Q: What does GGA-PBEsol give for TiB (Pnma, #62)?
A: The formation energy is -0.9 eV per atom.
Measurements on it find a formation enthalpy of -160.2 kJ/mol (orthorhombic, 298 K).

Q: What does r²SCAN give for Sc5GeSeS4 (C2/m, #12)?
A: The formation energy is -2.0 eV per atom.

Task: estimate the r²SCAN result for a neutral O vacancy in NaNbO3 (R3c) (40-atom cell).
Answer: mean outward shift of the defect site's first shell of neighbours 0.102 Å

Q: What does GGA-PBEsol give for the (100) face of U2Co2Sn (P4/mbm, #127) (3.6 Å thick film)?
A: The mean distance to the nearest neighbour is 2.446 Å, the distance between the film's outermost nuclei is 2.522 Å and the shortest distance between two atoms is 2.430 Å.

Q: What does SevenNet-l3i5 (machine-learned potential) give for CuGe2P3 (Imm2, #44)?
A: The formation energy is -0.1 eV per atom.

Task: estimate the HSE result for La4InSnGe4 (P4/m, #83).
Answer: density of states within about 0.4 eV of the Fermi level 0.339 states/eV per atom

Q: What does LDA give for neutral Li_i in Na2NiH4 (I4/mmm, #139) (35 atoms per supercell, pure elements as reference) (remark: doubtful: it includes the strain energy of another functional's geometry)?
A: The formation energy is 0.9 eV.

Q: What does r²SCAN+D4 give for Cd2Hg2ZnS5 (I-4m2, #119)?
A: The theoretical widest gap near the Fermi level is 0.910 eV and the theoretical gap between filled and empty levels is 0.910 eV.